With r²SCAN, we obtain for MoSi2 (#180) (C40, [1-100](11-21) shear, all other σij = 0) (remark: treated as a metal, though r2SCAN gives it a small gap) a strain energy at 1.4% shear strain of 1.5 meV per atom, a strain energy at 3.5% shear strain of 9.1 meV per atom, a strain energy at 7% shear strain of 35.8 meV per atom, a strain energy at 10.5% shear strain of 78.4 meV per atom, a strain energy at 14% shear strain of 133.8 meV per atom and a strain energy at 17.5% shear strain of 198.3 meV per atom.
Calculations on a C atom (in C2H6Al; bonded to 3 H and Al; one of 2 alike) of the adsorbed product of the step AlMe3 → AlMe2* + Me* on clean MgO(100) surface (θ = 0.71 nm⁻²) with r2SCAN ΔSCF on r2SCAN+rVV10 geometries (remark: its lab check passed, but had no case like this; the product may have lower forms) yield a C 1s core-level binding energy (CLBE, from the surface's pre-adsorption vacuum level, aligned to one measured peak) of 287.61 eV.
With r²SCAN, we obtain for substitutional Na on the Ta site in TaC (#225) a net Bader charge of sodium of 0.80 e, a local magnetic moment on Na of 0 Bohr magnetons, a relaxation volume ΔV_rel of 1.5 Å³ and a shortest Na-C interatomic distance of 2.31 Å.
Calculations on the product complex of the gas-phase ligand exchange Rh(hfac)(CO)2 + SiH2Cl2 → RhCl(CO)2 + SiH2ClOC(CF3)(CHC(CF3)(O)) (singlet; hfac: hexafluoroacetylacetonate) with ωB97M-V//ωB97X-D3(BJ) (remark: not checked against measurements) yield a H_rel (298 K, separated reactants as zero) of 3.2 kJ mol⁻¹.
With RPBE//r2SCAN+rVV10, we obtain for the reaction Zr(OH)2* + 2 F* → Zr vacancy + ZrF2(OH)2(g) at a top Zr atom (originally bonded to 6 F; already out on the surface, 6.4 Å from its lattice site) on m-ZrO2(-111) fluorinated to 18.0 F per nm² (with surface reconstruction, 1.33 nm² surface cell) (remark: not checked against measurements; a state may be metastable; includes a rearrangement of the surface; the surface has many rebuilt forms, and lower ones may exist; the surface is metastable, as it has a lower form) a desorption energy of the volatile etch product of -0.45 eV.
With PBEsol ΔSCF on HSE06+D3(BJ) geometries, we obtain for a Hf atom (bonded to 6 O at 2.01 to 2.18 Å; 2.2 Å from the defect's centre; 6.0 Å into the amorphous HfO2 from the interface) at an O vacancy (charge +2; 6.4 Å into the amorphous HfO2 from the interface) in a stack of amorphous HfO2/monolayer WSe2 stack (remark: atoms' shifts narrowly missed their lab check; one small model of the interface; includes a wider rearrangement of the stack; an unsure alignment; atoms move off their sites; the defect has rebonded away from its first site; the frozen core made Hf's shifts 21% too large in test molecules) a Hf 4f core-level shift (CLS) referenced to the same atom in the defect-free cell of 0.37 eV, an initial-state Hf 4f binding energy shift relative to the same atom in the defect-free structure of 0.41 eV and a Hf 4f ΔBE, final-state part (with defect minus without, same atom) of -0.04 eV.
Calculations on the aqueous species VO(C2HO4)(C2H2O4)(OH)(H2O)2⁺ (distorted octahedral, singlet, ligand bound by 2 carboxyl O, protonated at carboxyl O ×3; ligand, in any protonation state: oxalate) with B3LYP-D4/C-PCM with no outer waters yield a maximum harmonic vibrational wavenumber of 3786 cm-1.
Calculations on dissociation of adsorbed CH3CH2CH2 into CH3CH2CH* and H* on Al-terminated ZrAl3(110) (D0₂₃ structure) with harmonic transition-state theory on RPBE//rev-vdW-DF2 yield a log10 of the forward rate coefficient in s⁻¹ at 200 °C of -0.9, a log10 of the forward rate coefficient in s⁻¹ at 300 °C of 1.5, a log10 of the forward rate coefficient in s⁻¹ at 400 °C of 3.2 and a log10(k_rev/s⁻¹) at 300 °C, per site at unit coverages of 0.6.